formula	symmetry	case	method	result
Sr5Cu6O8	Im-3m	(100) surface	DFT-r2SCAN	specific surface energy 0.66 J/m²
Na₅IO₆	No. 12	-	DFT-r2SCAN	V/N 12.2 A^3/atom
GeSbO₇As	No. 2	-	r²SCAN+rVV10	computed direct band gap 3.16 eV
CrMn4Si2	P4/nmm	-	DFT-r2SCAN	magnetization M 0.00 μ_B/atom
C14 Ru₂Y	-	-	DFT-r2SCAN	ρ_calc 9.14 g cm⁻³; energy relative to the most stable decomposition products -125 meV/atom; cohesive energy per atom 5.88 eV per atom; electronic DOS g(E_F) 1.03 per eV per atom
barium yttrium oxide	No. 62	-	DFT-r2SCAN	bulk modulus B 125 GPa
Hf2TeSe3	C2/m	-	r²SCAN+rVV10	shear modulus 22 GPa; elastic modulus (E) 55 GPa
yttrium scandium sulfide (Y₃ScS₆)	No. 206	-	DFT-r2SCAN	ρ_calc 3.42 g cm⁻³; energy relative to the most stable decomposition products 16 meV/atom; cohesive energy per atom 5.75 eV per atom